First-principles data

GaN (gallium nitride), As–As complex (AsN–AsN), charge +1, spin 1/2, about Cs symmetry, nucleus: Ga with 4 N at 1.95 to 1.96 Å, 3.31 Å from the atom with the most spin, mean of 2 alike / r²SCAN on HSE06 geometries / nuclear quadrupole coupling constant (NQCC) of gallium-69 5.13 MHz / spin-up minus spin-down electron count in the atom's Voronoi cell 0.001 electrons
monoclinic gallium oxide, Ca–Ti complex (CaGa–TiGa), charge +1, spin 1/2, on the Ga site with 6 O at a mean 2.00 Å and the Ga site with 6 O at a mean 2.00 Å, about C1 symmetry, nucleus: Ga with 6 O at 1.94 to 2.08 Å, 4.39 Å from the atom with the most spin / r²SCAN on HSE06 geometries / nuclear quadrupole coupling constant (NQCC) of gallium-69 12.1 MHz / spin-up minus spin-down electron count in the atom's Voronoi cell 0.000 electrons